compound, case, method, remark, result
gas-phase reaction Ti(N(CH3)2)3Cp → Ti(CH3NCH2)(N(CH3)2)Cp + HN(CH3)2, -, PBE0-D3(BJ), the same calculation in ωB97M-V missed its lab check on main-group barriers; the saddle lies below the separated products, "activation enthalpy ΔH‡ at 298 K, one step 108.3 kJ mol⁻¹; activation entropy at 298 K and 1 bar (one step) -24 J/(mol K)"
gas-phase reaction TaH5 + H2S → TaH4(SH) + H2, -, ωB97M(2)//PBE0-D3(BJ), not checked against measurements; the reactants first form a complex; the barrier from the reactants' complex may be much higher, "ΔH^‡ at 298 K for one step, referenced to isolated reactants -14.1 kJ mol⁻¹"
gas-phase reaction Rh(Me-amd)3 + H2 → RhH(Me-amd)2 + HMe-amd, "Me-amd: N,N'-dimethylacetamidinato", r2SCAN-D4//PBE0-D3(BJ), not checked against measurements; oxidative addition wasn't searched, "ΔH^‡ at 298 K for one step, referenced to isolated reactants 84.9 kJ mol⁻¹"
homogeneous gas-phase protolytic reaction between NbF₅ and H₂O₂ producing Nb(OOH)F₄ and HF, -, PBE0-D3(BJ)//ωB97X-D3(BJ), the same calculation in ωB97M-V missed its lab check on activation energies, "enthalpy of activation at 298 K (singlet pathway, from separated reactants) 19.2 kJ mol⁻¹"